First-principles data

| Compound | Case | Functional | Stretched N–N distance of the dissociating bond in the transition state [Å] | Magnitude of the TS imaginary frequency with the slab atoms held fixed [cm^-1] | net Bader charge of the adsorbate at the transition state [e] | ZPE difference between transition state and initial state [eV] |
|---|---|---|---|---|---|---|
| N₂H₄* → 2 NH₂* step on Ru(0001) bearing an adlayer of 5.9 CH₃/nm² | in-plane cell area 1.02 nm² | rev-vdW-DF2 | 1.80 | 449 | -0.08 | -0.10 |